[r²SCAN+rVV10] Li24P8O31 (space group Cm): volume = 9.6 Å³ per atom
[r2SCAN] Rb3N3Br2 (space group C2/m): volume = 31.8 Å³ per atom
[r2SCAN] Na4Nb3SbO12 (space group R-3): volume = 11.8 Å³ per atom
[r2SCAN] Ga8Ir4Ru4La (space group I4/mmm): volume = 15.2 Å³ per atom